Calculated properties

According to PBEsol, ZrC in Fm-3m (on the lattice of NbC) has an average DOS within approximately ±0.2 eV of the Fermi level of 0.135 states/eV per atom. According to LDA, PdAg<sub>2</sub>Sn intermetallic in #225 (same cell size and shape as PdNi<sub>2</sub>Sn) has an average DOS within approximately ±0.2 eV of the Fermi level of 0.264 states/eV per atom and a mean Fermi velocity ⟨v<sub>F</sub>⟩ of 12.12 10⁵ m/s. According to RPBE, NiFe7N2 in P4/mmm has an average DOS within approximately ±0.2 eV of the Fermi level of 0.795 states/eV per atom, a spin polarisation of the electronic states near the Fermi level of -65.46 % and a largest on-site spin moment of 2.916 μB. At the PBEsol level, the iridium platinum oxide IrPtO<sub>4</sub> in #65 shows an average DOS within approximately ±0.2 eV of the Fermi level of 0.661 states/eV per atom. According to PBEsol, the thallium scandium telluride TlScTe<sub>2</sub> in #123 (same cell size and shape as TlGaTe<sub>2</sub>) (remark: doubtful) has an average DOS within approximately ±0.2 eV of the Fermi level of 0.781 states/eV per atom and a mean Fermi velocity ⟨v<sub>F</sub>⟩ of 4.016 10⁵ m/s. At the r2SCAN level, beta′-AgZn shows an average DOS within approximately ±0.2 eV of the Fermi level of 0.240 states/eV per atom and a mean Fermi velocity ⟨v<sub>F</sub>⟩ of 14.56 10⁵ m/s. At the PBE level, RhAuBi<sub>4</sub> intermetallic in #97 shows an average DOS within approximately ±0.2 eV of the Fermi level of 0.530 states/eV per atom. At the RPBE level, the zirconium hafnium tantalum germanide Zr<sub>2</sub>HfTaGe<sub>4</sub> in #47 shows an average DOS within approximately ±0.2 eV of the Fermi level of 0.457 states/eV per atom. At the revPBE level, SrZn2Ge2 in I4/mmm shows an average DOS within approximately ±0.2 eV of the Fermi level of 0.223 states/eV per atom. At the PBEsol level, GaBAsSb in #156 shows an average DOS within approximately ±0.2 eV of the Fermi level of 0.407 states/eV per atom and a mean Fermi velocity ⟨v<sub>F</sub>⟩ of 8.336 10⁵ m/s. According to LDA, ordered Sn<sub>0.5</sub>Ge<sub>0.5</sub> in #216 (remark: doubtful) has an average DOS within approximately ±0.2 eV of the Fermi level of 0.045 states/eV per atom. According to optB86b-vdW, Sn<sub>2</sub>SbNbO<sub>6</sub> in #25 has an average DOS within approximately ±0.2 eV of the Fermi level of 0.237 states/eV per atom. At the r2SCAN level, MoCrC<sub>2</sub>Se<sub>2</sub> in #10 shows an average DOS within approximately ±0.2 eV of the Fermi level of 0.416 states/eV per atom. At the LDA level, NbPt2Se4Te2 in C2/m shows an average DOS within approximately ±0.2 eV of the Fermi level of 0.747 states/eV per atom. According to PBE, the nickel platinum silicide NiPt<sub>3</sub>Si<sub>4</sub> in #6 ((001) biaxial strain, ε = -1.2%) has an average DOS within approximately ±0.2 eV of the Fermi level of 0.305 states/eV per atom, an E(ε) − E(0) of 3.607 meV atom⁻¹ and an avg. in-plane stress (+ = tension) of -3.219 GPa. According to LDA, the titanium niobium aluminum carbide TiNbAlC in #187 has an average DOS within approximately ±0.2 eV of the Fermi level of 0.335 states/eV per atom.